First-principles data

formula; space group; system; functional; result
ordered HfS₁.₅Se₀.₅; #6; -2.25% biaxial strain in the (100) plane, other dimensions held; rVV10; min. optical phonon freq. at Γ (imag. as negative) 57.04 cm⁻¹
TaWN₂; #174; -; r2SCAN meta-GGA; "lattice parameter along the a axis 5.173 Å; unit-cell edge length c 5.782 Å; mass density 14.60 g/cm3; ⟨dNN⟩ 2.058 Å"